First-principles data

Crystal	Symmetry	Method	Remark	Result
I4/mmm NbGa3(112) on P63/mcm Ti5Si3(10-10)	-	r2SCAN+rVV10	-	work of separation 3.64 J m-2; shortest nearest-neighbour distance across the interface 2.49 Å; contact potential difference Φ(NbGa₃) − Φ(Ti₅Si₃) 0.734 eV
Fm-3m AcH2(111) on Fm-3m LiCl(100)	-	r2SCAN+rVV10	-	shortest nearest-neighbour distance across the interface 2.03 Å; dipole-induced potential shift at the interface 0.0368 eV
cubic InP(110)/monoclinic Ba₃As₁₄(010)	-	r2SCAN+rVV10 with HSE06 band edges	-	valence band offset ΔEv (positive if lower in Ba₃As₁₄) 0.841 eV; conduction band offset ΔEc (positive if lower in Ba₃As₁₄) 0.464 eV
TiAl(101) on Ca-ended CaZrO3(010) (orthorhombic perovskite structure)	-	r2SCAN+rVV10 with HSE06 band edges	-	φBn 0.920 eV
hexagonal ZnO(101̄0) grown on orthorhombic MgSiN₂(100)	-	r2SCAN+rVV10	-	work of separation 3.61 J m-2; shortest nearest-neighbour distance across the interface 1.72 Å; dipole-induced potential shift at the interface 0.00344 eV
face-centered cubic Au(111)/cubic Cs₂TeCl₆(111) contact, fit 2	-	r2SCAN+rVV10 with HSE06 band edges	this method failed a lab check: a barrier's change between two metals on one substrate	φBn 1.09 eV; φBp 2.09 eV
hexagonal Mn₅Ge₃(101̄0) grown on cubic C(110)	-	r2SCAN+rVV10	-	shortest nearest-neighbour distance across the interface 1.96 Å
ZnSbP	P41212	r2SCAN meta-GGA	-	calculated Eg (direct) 1.15 eV
PbFI on MoSi2N4	-	r2SCAN+rVV10 with HSE06 band edges	this method failed a lab check: barrier for holes	valence band offset ΔEv (positive if lower in PbFI) 0.956 eV
tetragonal MoSi₂(001) grown on α-GaF₃(011̄2)	-	r2SCAN+rVV10	this method failed a lab check: work of separation	work of separation 0.933 J m-2
hexagonal Sr(0001) grown on B1 LiF(100)	-	r2SCAN+rVV10	this method failed a lab check: work of separation	work of separation 0.156 J m-2
P63/mmc C(0001) on P63mc AlN(10-10)	-	r2SCAN+rVV10 with HSE06 band edges	this method failed a lab check: a barrier's change between two metals on one substrate	φBn 3.63 eV; φBp 2.01 eV
4H-SiC/a-La₀.₈Al₀.₂O₁.₅ interface	-	dielectric-dependent PBE0	a learned potential made the glass	calculated band-gap energy of the gate insulator 5.49 eV
body-centered cubic Mo(110) grown on cubic BaF₂(111), fit 2	-	r2SCAN+rVV10	this method failed a lab check: work of separation	work of separation 0.615 J m-2
film of Rh on SiGe(001)	-	r2SCAN meta-GGA	-	interface energy E_int -2.77 J m-2
TiO₂(100) [P4₂/mnm] grown on tetragonal ZnF₂(100), fit 3	-	r2SCAN+rVV10	-	work of separation 1.32 J m-2; shortest nearest-neighbour distance across the interface 1.86 Å; dipole-induced potential shift at the interface -0.00525 eV
cubic KCl(100) grown on cubic Mg₂Ge(110)	-	r2SCAN+rVV10	-	work of separation 0.444 J m-2; shortest nearest-neighbour distance across the interface 2.61 Å; dipole-induced potential shift at the interface -2.37 eV
Pm-3m LuPd(110) on Fm-3m NaCl(110)	-	r2SCAN+rVV10	-	shortest nearest-neighbour distance across the interface 2.87 Å; dipole-induced potential shift at the interface 1.38 eV
P63/mmc MoS2(0001) on R-3m NaN3(11-20)	-	r2SCAN+rVV10	-	work of separation 0.223 J m-2; shortest nearest-neighbour distance across the interface 3.10 Å; dipole-induced potential shift at the interface 0.0460 eV
monoclinic Pt₆Si₅(001) grown on cubic NaCl(110)	-	r2SCAN+rVV10	this method failed a lab check: work of separation	work of separation 0.518 J m-2
hexagonal Ru(101̄1) grown on tetragonal MnF₂(100)	-	r2SCAN+rVV10	-	shortest nearest-neighbour distance across the interface 2.15 Å; dipole-induced potential shift at the interface -0.699 eV
mullite-type Bi₂Al₄O₉(100) grown on cubic CdTe(110)	-	r2SCAN+rVV10	-	work of separation 0.144 J m-2; shortest nearest-neighbour distance across the interface 3.43 Å; dipole-induced potential shift at the interface -0.0235 eV
orthorhombic LaSBr	No. 62	r2SCAN+rVV10	-	energy liberated by reaction with solid Al 0.00 eV per Al atom; first-stage gravimetric Al uptake capacity 0.0 %
rhombohedral AlF₃(101̄1) grown on SiO₂(101) [P4₁2₁2], fit 4	-	r2SCAN+rVV10	-	shortest nearest-neighbour distance across the interface 1.67 Å; dipole-induced potential shift at the interface -0.244 eV